According to r²SCAN+rVV10, Cs(OF2)(PF6) (space group P-1) has a calculated band-gap energy of 3.90 eV.
At the DFT (r2SCAN) level, BaMgTe2O6 (space group Pnma) shows a calculated band-gap energy of 3.84 eV.